At the PBEsol level, orthorhombic tantalum niobium silicide (TaNbSi) (Fmmm, orthorhombic) shows a lowest optical-branch frequency at the BZ center (negative for an imaginary mode) of 111.5 1/cm.
At the r2SCAN level, LaHO2 (P21/m) shows an atomic volume of 13.4 Å^3/atom.
At the PBEsol level, a (010)-oriented surface of orthorhombic W-Mo-Ni compound W3Mo2Ni (Amm2, orthorhombic) (6.4 Å film) shows a work function Φ of 4.34 eV.
At the r2SCAN level, ZnPb3Se4 (Pm-3m) shows a R(589 nm) of 48.70 %, a real refractive index (589 nm) of 4.180, a k at 589 nm of 2.400, a real refractive index (193 nm) of 1.062 and a k at 193 nm of 1.601.